Simulation summary

* Hf$_{3}$C$_{2}$As in #194: r2SCAN hyperbolic bandwidth 0.56 eV, CIE 1976 a,b chroma 13, perceptual lightness L* 79, red–green coordinate a* -5, yellowness (b*) 11, lowest plasma energy ħω_p over all polarisations 2.13 eV
* ScGeTe$_{4}$ in #36: HSE06+D3 enthalpy of formation -0.59 eV atom⁻¹
* Ag$_{2}$SnSe$_{2}$S in #36: Boltzmann equation in r2SCAN+rVV10 r2SCAN BTE mode-averaged phonon linewidth normalized by frequency at room temperature 12.60 %
* LiNbO3-type ZnTiO$_{3}$, (11$\bar{2}$0)-oriented surface: r2SCAN surface energy 1.35 J/m2
* LaZn$_{5}$ in #191: phonons alone in r2SCAN, at 300 K electronic mean free path ℓ at room temperature from r²SCAN, with any spin–orbit coupling correction included 6.3 nm, phonon-limited electrical resistivity at room temperature (r2SCAN, including any spin-orbit correction) 30.84 μΩ·cm
* GeSiTe3 in P-31m: Boltzmann equation in r2SCAN+rVV10 off-diagonal share of the lattice thermal conductivity at room temperature from r2SCAN Boltzmann transport 5.23 %, mode-averaged phonon linewidth normalized by frequency at room temperature in r2SCAN with van der Waals corrections 2.0 %
* thortveitite-type Sc$_{2}$Ge$_{2}$O$_{7}$: r2SCAN0 computed bandgap 7.67 eV
* CuHgInTe$_{3}$ in #20: r2SCAN with independent particles and HSE06's gap, where absorption reaches 1 per μm absorption onset (α = 1 μm⁻¹) 0.86 eV
* Zn2Al2S5 in P21: a thermal average over PBEsol's bands (fitted to HSE06's) electron conductivity effective mass (HSE06) 0.292 m₀
* YPtBi in #216: PBEsol shear modulus of elasticity 46 GPa, Young's modulus E 120 GPa
* kesterite CZGeS, temperature: 600, bands: hse06, carriers: electrons, doping: 19: strained cells' levels (r2SCAN, without spin-orbit coupling) CBM deformation potential E$_{def}$ 6.4 eV
* YbZn$_{2}$P$_{2}$ in #164: r2SCAN net magnetization 0.00 μB/atom
* Fe13O15 in P-1: Boltzmann equation in r2SCAN+U (remark: without scattering by spins) lattice thermal conductivity anisotropy κ$_{max}$/κ$_{min}$ at room temperature (r2SCAN+U, BTE) 1.31, lattice thermal conductivity along the least conductive direction at room temperature (BTE, r2SCAN+U) 3.16 W/mK, average lattice thermal conductivity at room temperature (r2SCAN+U) 3.68 W/mK
* CdPo in #216: HSE06 enthalpy of formation -0.41 eV atom⁻¹
* In$_{2}$Te$_{2}$S in #160: r2SCAN+rVV10 crystallographic density D$_{x}$ 5.52 g/cm^3, ΔE vs. competing phases 47 meV per atom, E$_{coh}$ per atom 3.17 eV atom⁻¹
* MgPd3Sn in Cmcm: r2SCAN net magnetization 0.00 μB/atom
* CuHg$_{2}$AlS$_{4}$ in #82: a fit to the RPA's screening (on r2SCAN's bands) screening wave vector 1.24 Å⁻¹
* CsMgPdF$_{5}$ in #74: PBE0 computed bandgap 4.12 eV
* Pd$_{5}$Al$_{6}$ in #164: r2SCAN crystallographic density D$_{x}$ 6.97 g/cm^3, ΔE vs. competing phases 34 meV per atom, E$_{coh}$ per atom 4.66 eV atom⁻¹, N(E$_{F}$) 0.29 per eV per atom
* HgGaSbTe in #160: HSEsol enthalpy of formation -0.24 eV atom⁻¹
* AgIn$_{2}$AsTe$_{2}$ in #119: r2SCAN crystallographic density D$_{x}$ 5.75 g/cm^3, ΔE vs. competing phases 12 meV per atom, E$_{coh}$ per atom 2.88 eV atom⁻¹
* InAl$_{2}$N$_{3}$ in #36: PBEsol crystallographic density D$_{x}$ 4.91 g/cm^3
* Ca$_{7}$In$_{3}$N$_{2}$ in #65: r2SCAN computed bandgap 0.00 eV
* MnIrSi in #62: r2SCAN crystallographic density D$_{x}$ 10.71 g/cm^3, ΔE vs. competing phases -122 meV per atom, E$_{coh}$ per atom 5.72 eV atom⁻¹, N(E$_{F}$) 0.05 per eV per atom
* MgFeCr$_{4}$O$_{8}$ in #216: r2SCAN crystallographic density D$_{x}$ 4.76 g/cm^3, ΔE vs. competing phases 5 meV per atom, E$_{coh}$ per atom 5.46 eV atom⁻¹
* LiMn$_{6}$O$_{12}$ in #1: r2SCAN enthalpy of formation -2.00 eV atom⁻¹
* Hf$_{2}$TiO$_{6}$ in #14, (311)-oriented surface: r2SCAN surface energy 1.32 J/m2
* alpha-WC: r2SCAN current spin polarization P (majority minus minority) 0.00 %, smallest principal plasma frequency 3.15 eV, max. eigenvalue of the ω$_{p}$ tensor 3.16 eV, product of bulk resistivity and electron mean free path 28.1 10⁻¹⁶ Ω m², (ρλ)_min (best transport axis) 26.8 10⁻¹⁶ Ω m², resistivity–mean free path product along the least favorable axis 31.2 10⁻¹⁶ Ω m²
* Ba2PtIn3 in Cm: PBEsol shear modulus of elasticity 14 GPa, Young's modulus E 38 GPa
* MnNiP in #62: r2SCAN incompressibility 138 GPa
* ZnInAsSe in #31: HSE06 computed minimum direct band gap 1.00 eV, bandgap calculated with spin–orbit coupling (SOC) 0.95 eV, crystallographic density D$_{x}$ 5.36 g/cm^3, ΔE vs. competing phases 33 meV per atom
* mcbirneyite (Cu$_{3}$V$_{2}$O$_{8}$): Boltzmann equation in r2SCAN+U (remark: without scattering by spins) lattice thermal conductivity anisotropy κ$_{max}$/κ$_{min}$ at room temperature (r2SCAN+U, BTE) 2.83, lattice thermal conductivity along the least conductive direction at room temperature (BTE, r2SCAN+U) 1.48 W/mK, orientation-averaged phonon thermal conductivity at room temperature from r²SCAN+U Boltzmann transport calculations 2.90 W/mK, orientationally averaged lattice contribution to the thermal conductivity for a crystallite size of 20 nm at room temperature (DFT+U, r2SCAN functional) 1.91 W/mK